transition-state theory on HSE06-D3(BJ)//r2SCAN+rVV10 predicts that the reaction [C2H5O]* + Ru(EtCp)2 → EtCp* + [C2H5O]Ru(EtCp) (Ru(EtCp)2 = bis(ethylcyclopentadienyl)ruthenium) at a full inhibitor layer of ethanol (bound by EtOH + OH* → C2H5O* + H2O; 5.9 per nm²) on amorphous HfO2 with 6.7 OH per 100 Å² of surface (1.19 nm² supercell, gas pressure 10 Pa) (remark: not checked against measurements; an inhibitor lifts off the surface, over an unknown barrier; from a constrained structure, not a true saddle; one patch of a glass that a learned potential made; the final products' energy is unknown; with estimated vibrations) has a log10 of the net rate per site in s⁻¹, ignoring competing reactions (150 °C) of -54.1, a log10 of the net rate per site in s⁻¹, ignoring competing reactions (250 °C) of -44.1 and a log10 of the net rate per site in s⁻¹, ignoring competing reactions (350 °C) of -37.3.
transition-state theory on ωB97M-V//r2SCAN+rVV10 predicts that the reaction O-H* + HfCp(OMe)3 → O-Hf(OMe)3* + CpH (HfCp(OMe)3 = (cyclopentadienyl)trimethoxohafnium) on amorphous Al2O3 with 7.2 OH per nm² (1.11 nm² cell, gas at 10 Pa) (remark: r2SCAN+rVV10 missed its lab check on sticking probabilities; a higher saddle may lie on the way; a lower path may exist; crowded by its periodic images; one patch of a glass that a learned potential made; other bonds change too; the slab has a lower form; with estimated vibrations) has a log10 of the net rate per site in s⁻¹, ignoring competing reactions (150 °C) of -1.7, a log10 of the net rate per site in s⁻¹, ignoring competing reactions (250 °C) of 1.0, a log10 of the net rate per site in s⁻¹, ignoring competing reactions (350 °C) of 0.4 and a log10 of the net rate per site in s⁻¹, ignoring competing reactions (450 °C) of -0.4.
transition-state theory on r2SCAN+rVV10 gives the reaction RuO4 → RuO3* + O* at a full inhibitor layer of 1,2,4-triazole (bound by triazole → C2H2N3* + ½ H2; 5.6 per nm²) on clean (100) surface of TiN (1.78 nm² supercell, gas pressure 10 Pa) (remark: not checked against measurements; from a constrained structure, not a true saddle; the top may be a constrained point on the way into the layer; with estimated vibrations) a log10 of the net rate per site in s⁻¹, ignoring competing reactions (150 °C) of -6.7, a log10 of the net rate per site in s⁻¹, ignoring competing reactions (250 °C) of -5.3 and a log10 of the net rate per site in s⁻¹, ignoring competing reactions (350 °C) of -4.3.
transition-state theory on rev-vdW-DF2//r2SCAN+rVV10 predicts that the reaction [C2H3O2]* + MoO2Br2 → Br* + [C2H3O2]MoO2Br at a full inhibitor layer of acetic acid (bound by AcOH + OH* → C2H3O2* + H2O; 3.4 per nm²) on amorphous SiO2 with 4.1 OH per 100 Å² of surface (1.45 nm² supercell, gas pressure 10 Pa) (remark: not checked against measurements; a higher saddle may lie on the way; an unconfirmed saddle; one patch of a glass that a learned potential made; the by-product is still bonded; the slab has a lower form; with estimated vibrations) has a log10 of the net rate per site in s⁻¹, ignoring competing reactions (250 °C) of -10.9, a log10 of the net rate per site in s⁻¹, ignoring competing reactions (400 °C) of -8.7 and a log10 of the net rate per site in s⁻¹, ignoring competing reactions (550 °C) of -7.3.
transition-state theory on ωB97M-V//r2SCAN+rVV10 predicts that the reaction MoO2Cl* + H2 → MoHOCl(OH)* on a-Ta2O5 (4.7 OH/nm²) bearing O-MoO2Cl* from O-H* + MoO2Cl2 → O-MoO2Cl* + HCl (1.27 nm² supercell, gas pressure 10 Pa) (remark: not checked against measurements; one patch of a glass that a learned potential made; the adsorbed and transition states count from slightly different forms of the surface; the precursor's own reaction is doubtful; the product can fall back, so it assumes a further step that takes 1 s; the reference surface relaxed to a lower form; the slab has a lower form; with estimated vibrations) has a log10 of the net rate per site in s⁻¹, ignoring competing reactions (150 °C) of -16.9, a log10 of the net rate per site in s⁻¹, ignoring competing reactions (250 °C) of -13.7, a log10 of the net rate per site in s⁻¹, ignoring competing reactions (350 °C) of -13.3 and a log10 of the net rate per site in s⁻¹, ignoring competing reactions (450 °C) of -13.1.
transition-state theory on optB88-vdW//r2SCAN+rVV10 predicts that the reaction HfCl4 → HfCl3* + Cl* at a full inhibitor layer of aniline (bound by aniline + OH* → C6H6N* + H2O; 4.3 per nm²), less one molecule per cell, on amorphous InGaZnO4 with 6.9 OH per 100 Å² of surface (1.16 nm² supercell, gas pressure 10 Pa) (remark: not checked against measurements; from a constrained structure, not a true saddle; one patch of a glass that a learned potential made; the product can fall back, so it assumes a further step that takes 1 s; the slab has a lower form; with estimated vibrations) has a log10 of the net rate per site in s⁻¹, ignoring competing reactions (150 °C) of -2.0, a log10 of the net rate per site in s⁻¹, ignoring competing reactions (250 °C) of -3.6 and a log10 of the net rate per site in s⁻¹, ignoring competing reactions (350 °C) of -5.2.
transition-state theory on r2SCAN+rVV10 predicts that the reaction Ge2H6 → GeH3* + GeH3* on clean p(2×2)-reconstructed Si(100) surface with asymmetric dimers (1.18 nm² supercell, gas pressure 10 Pa) (remark: this method missed its lab check on sticking probabilities; a lower path may exist; other bonds change too; with estimated vibrations) has a log10 of the net rate per site in s⁻¹, ignoring competing reactions (150 °C) of 0.5, a log10 of the net rate per site in s⁻¹, ignoring competing reactions (250 °C) of 0.8, a log10 of the net rate per site in s⁻¹, ignoring competing reactions (350 °C) of 1.0 and a log10 of the net rate per site in s⁻¹, ignoring competing reactions (450 °C) of 1.2.
transition-state theory on optB88-vdW//r2SCAN+rVV10 predicts that the reaction [C2H3O2]* + Hf(NMe2)4 → NMe2* + [C2H3O2]Hf(NMe2)3* (Hf(NMe2)4 = tetrakis(dimethylamido)hafnium) at a full inhibitor layer of acetic acid (bound by AcOH → C2H3O2* + ½ H2; 6.7 per nm²), less one molecule per cell, on bare (111) face of copper (1.48 nm² supercell, gas pressure 10 Pa) (remark: not checked against measurements; from a constrained structure, not a true saddle; the product can fall back, so it assumes a further step that takes 1 s; the top may be a constrained point on the way into the layer; with estimated vibrations) has a log10 of the net rate per site in s⁻¹, ignoring competing reactions (150 °C) of -8.4, a log10 of the net rate per site in s⁻¹, ignoring competing reactions (250 °C) of -10.3 and a log10 of the net rate per site in s⁻¹, ignoring competing reactions (350 °C) of -11.6.
transition-state theory on optB88-vdW//r2SCAN+rVV10 predicts that the reaction MoO2Cl2 → MoOCl2* + O* at a full inhibitor layer of aniline (bound by aniline → C6H6N* + ½ H2; 2.0 per nm²), less one molecule per cell, on bare Co(0001) (1.47 nm² cell, gas at 10 Pa) (remark: not checked against measurements; no saddle was found; the inhibitors move aside, over an unknown barrier; the product can fall back, so it assumes a further step that takes 1 s; the products lie above the transition state; with estimated vibrations) has a log10 of the net rate per site in s⁻¹, ignoring competing reactions (250 °C) of -5.9, a log10 of the net rate per site in s⁻¹, ignoring competing reactions (400 °C) of -4.6 and a log10 of the net rate per site in s⁻¹, ignoring competing reactions (550 °C) of -3.7.
transition-state theory on r2SCAN+rVV10 gives the reaction HfCp(NMe2)3 → C11H22HfN3* + H* (by C-H scission; HfCp(NMe2)3 = (cyclopentadienyl)tris(dimethylamido)hafnium) at a full inhibitor layer of isopropanol (bound by iPrOH → C3H7O* + ½ H2; 3.8 per nm²) on bare (0001) face of ruthenium (1.57 nm² supercell, gas pressure 10 Pa) (remark: not checked against measurements; assumes that the H is carried off; the inhibitors move aside, over an unknown barrier; with estimated vibrations) a log10 of the net rate per site in s⁻¹, ignoring competing reactions (150 °C) of -9.3, a log10 of the net rate per site in s⁻¹, ignoring competing reactions (250 °C) of -8.9 and a log10 of the net rate per site in s⁻¹, ignoring competing reactions (350 °C) of -8.5.
transition-state theory on rev-vdW-DF2//r2SCAN+rVV10 gives the reaction HfCl4 → HfCl3* + Cl* at a full inhibitor layer of aniline (bound by aniline → C6H6N* + ½ H2; 2.6 per nm²), less one molecule per cell, on bare (110) face of molybdenum (1.54 nm² supercell, gas pressure 10 Pa) (remark: not checked against measurements; the product can fall back, so it assumes a further step that takes 1 s; with estimated vibrations) a log10 of the net rate per site in s⁻¹, ignoring competing reactions (150 °C) of 0.5, a log10 of the net rate per site in s⁻¹, ignoring competing reactions (250 °C) of 0.4 and a log10 of the net rate per site in s⁻¹, ignoring competing reactions (350 °C) of 0.4.
transition-state theory on HSE06-D3(BJ)//r2SCAN+rVV10 gives the reaction O-H* + RuO4 → O-RuO3(OH)* on 4H-SiC(0001), with one OH on each top Si atom (0.98 nm² cell, gas at 10 Pa) (remark: r2SCAN+rVV10 missed its lab check on sticking probabilities; a higher saddle may lie on the way; an electron probably moves on adsorption; on the hexagonally stacked one of this polytype's two terraces; the path was followed in a higher electronic state; the product can fall back, so it assumes a further step that takes 1 s) a log10 of the net rate per site in s⁻¹, ignoring competing reactions (150 °C) of -25.7, a log10 of the net rate per site in s⁻¹, ignoring competing reactions (250 °C) of -23.2, a log10 of the net rate per site in s⁻¹, ignoring competing reactions (350 °C) of -21.5 and a log10 of the net rate per site in s⁻¹, ignoring competing reactions (450 °C) of -20.2.
transition-state theory on r2SCAN+rVV10 gives the reaction Mo(CO)6 → Mo(CO)5* + CO* at a full inhibitor layer of butylamine (bound by BuNH2 → C4H10N* + ½ H2; 6.1 per nm²), less one molecule per cell, on bare (110) face of tungsten (1.48 nm² supercell, gas pressure 10 Pa) (remark: not checked against measurements; from a constrained structure, not a true saddle; the inhibitors move aside, over an unknown barrier; the top may be a constrained point on the way into the layer; with estimated vibrations) a log10 of the net rate per site in s⁻¹, ignoring competing reactions (150 °C) of -30.2, a log10 of the net rate per site in s⁻¹, ignoring competing reactions (250 °C) of -24.8 and a log10 of the net rate per site in s⁻¹, ignoring competing reactions (350 °C) of -21.2.
transition-state theory on optB88-vdW//r2SCAN+rVV10 predicts that the reaction Mo(CO)6 → Mo(CO)5* + CO on amorphous WO3 slab with a surface OH density of 4.1 per nm², modeling the native oxide on tungsten (1.46 nm² supercell, gas pressure 10 Pa) (remark: r2SCAN+rVV10 missed its lab check on sticking probabilities; an approximate top, which may be no true saddle; one patch of a glass that a learned potential made) has a log10 of the net rate per site in s⁻¹, ignoring competing reactions (150 °C) of -6.1, a log10 of the net rate per site in s⁻¹, ignoring competing reactions (250 °C) of -4.9, a log10 of the net rate per site in s⁻¹, ignoring competing reactions (350 °C) of -4.1 and a log10 of the net rate per site in s⁻¹, ignoring competing reactions (450 °C) of -3.4.
transition-state theory on optB88-vdW//r2SCAN+rVV10 predicts that the reaction MoCl5 → MoCl4* + Cl* at a full inhibitor layer of 3-hexyne (bound by hexyne → C6H9* + ½ H2; 3.0 per nm²), less one molecule per cell, on bare Pt(111) (1.67 nm² cell, gas at 10 Pa) (remark: not checked against measurements; an unconfirmed saddle; the product can fall back, so it assumes a further step that takes 1 s; with estimated vibrations) has a log10 of the net rate per site in s⁻¹, ignoring competing reactions (250 °C) of -4.0, a log10 of the net rate per site in s⁻¹, ignoring competing reactions (400 °C) of -4.4 and a log10 of the net rate per site in s⁻¹, ignoring competing reactions (550 °C) of -6.0.
transition-state theory on optB88-vdW//r2SCAN+rVV10 gives the reaction N-H* + MoO2Br2 → N-MoO2Br* + HBr at a full inhibitor layer of acetic acid (bound by AcOH + NH2* → C2H3O2* + NH3; 4.3 per nm²) on NH2/NH-terminated amorphous Si3N4 (4.3 NH2/nm², 4.3 NH/nm²) (1.16 nm² supercell, gas pressure 10 Pa) (remark: not checked against measurements; its edge-sharing tetrahedra may be unusually reactive; one patch of a glass that a learned potential made; the slab has a lower form; with estimated vibrations) a log10 of the net rate per site in s⁻¹, ignoring competing reactions (250 °C) of -5.1, a log10 of the net rate per site in s⁻¹, ignoring competing reactions (400 °C) of -4.1 and a log10 of the net rate per site in s⁻¹, ignoring competing reactions (550 °C) of -3.4.